1. SiGe in C2/m, (100) biaxial strain, ε = -1.5%: GLLB-SC directional harmonic mean hole mass ⟨1/mh*⟩⁻¹ 0.159 mₑ
2. Zn₂SnSiO₆ in R3: vdW-DF directional harmonic mean hole mass ⟨1/mh*⟩⁻¹ 2.323 mₑ
3. Si₂GeO₆ in C2: rev-vdW-DF2 (remark: doubtful) directional harmonic mean hole mass ⟨1/mh*⟩⁻¹ 3.185 mₑ
4. Cs₂Pt₃S₂Se₂ in Fmm2, +3% [100] uniaxial strain: LDA directional harmonic mean hole mass ⟨1/mh*⟩⁻¹ 1.107 mₑ
5. Ga3AlP4 in Cm: r2SCAN+D3(BJ) directional harmonic mean hole mass ⟨1/mh*⟩⁻¹ 0.259 mₑ
6. AlGaPAs in Pmc21, +3.6% shear strain between [001] and [010]: LAK directional harmonic mean hole mass ⟨1/mh*⟩⁻¹ 0.328 mₑ
7. LiAg₃Cl₄ in P-43m: optB88-vdW (remark: doubtful) directional harmonic mean hole mass ⟨1/mh*⟩⁻¹ 1.433 mₑ
8. AlIn₃O₆ in R-3, ordering with R3 symmetry, 12% of pairs unlike: LDA (remark: doubtful) directional harmonic mean hole mass ⟨1/mh*⟩⁻¹ 1.343 mₑ
9. scandium orthoniobate in Pmc2₁: PBE (remark: doubtful) directional harmonic mean hole mass ⟨1/mh*⟩⁻¹ 3.810 mₑ
10. TiSi2O6 in C222, -1.5% biaxial strain in the (001) plane: PBEsol directional harmonic mean hole mass ⟨1/mh*⟩⁻¹ 1.987 mₑ, E(ε) − E(0) 2.666 meV per atom, average in-plane stress (σxx + σyy)/2 (tensile > 0) -1.615 GPa
11. Na₂CuF₄ in P2₁/c: PBEsol (remark: doubtful) directional harmonic mean hole mass ⟨1/mh*⟩⁻¹ 7.090 mₑ
12. zirconium(IV) sulfide in Pca2₁, uniaxial ε_[100] = +1.5%, ε⊥ = 0: GFN1-xTB (tight binding) directional harmonic mean hole mass ⟨1/mh*⟩⁻¹ 0.819 mₑ, E(ε) − E(0) 1.538 meV per atom, uniaxial tensile stress (negative in compression) 1.507 GPa
13. MgGa₂S₂Se₂ in C2, (001) biaxial strain, ε = +0.75%: PBEsol directional harmonic mean hole mass ⟨1/mh*⟩⁻¹ 0.546 mₑ, E(ε) − E(0) 0.539 meV per atom, average in-plane stress (σxx + σyy)/2 (tensile > 0) 0.585 GPa
14. Rb₂PdC₂ in P-3m1: PBEsol (remark: doubtful) directional harmonic mean hole mass ⟨1/mh*⟩⁻¹ 0.667 mₑ
15. Mg₆TeS₂Se₃ in C2: PBEsol (remark: doubtful) directional harmonic mean hole mass ⟨1/mh*⟩⁻¹ 0.855 mₑ
16. SnSi₉ in I-4: PBEsol directional harmonic mean hole mass ⟨1/mh*⟩⁻¹ 0.208 mₑ
17. ZrSnSSe₃ in P3m1, (0001) in-plane biaxial strain of +2.4%, no out-of-plane cell relaxation: rev-vdW-DF2 directional harmonic mean hole mass ⟨1/mh*⟩⁻¹ 0.644 mₑ, E(ε) − E(0) 11.60 meV per atom, average in-plane stress (σxx + σyy)/2 (tensile > 0) 2.974 GPa
18. NaCrSe₂ in R-3m, -1.5% [1-100] uniaxial strain: LDA (remark: doubtful) directional harmonic mean hole mass ⟨1/mh*⟩⁻¹ 2.488 mₑ
19. indium(II) sulfide, 2D form, under an in-plane biaxial strain of -0.5%: rSCAN directional harmonic mean hole mass ⟨1/mh*⟩⁻¹ 0.554 mₑ
20. tin(II) selenide in Cmcm, -1% [100] uniaxial strain: rVV10 directional harmonic mean hole mass ⟨1/mh*⟩⁻¹ 0.115 mₑ, E(ε) − E(0) 0.511 meV per atom, uniaxial tensile stress (negative in compression) -0.573 GPa [measured: unstrained SnSe (orthorhombic, distorted NaCl, Pnma): hole mass 0.15 m_e]
21. Ga₂BN₃ in R3: AM05 directional harmonic mean hole mass ⟨1/mh*⟩⁻¹ 0.604 mₑ
22. LiMg6GaO8 in P4/mmm, +1% uniaxial strain along [110]: MS2 directional harmonic mean hole mass ⟨1/mh*⟩⁻¹ 1.423 mₑ
23. GaAl2BP4 in Cm: PBE directional harmonic mean hole mass ⟨1/mh*⟩⁻¹ 0.468 mₑ
24. LiAuO in Fddd: PBE directional harmonic mean hole mass ⟨1/mh*⟩⁻¹ 0.351 mₑ